Computed values

Task: estimate the r2SCAN result for SrAuZn (space group Pnma).
Answer: bulk modulus 51 GPa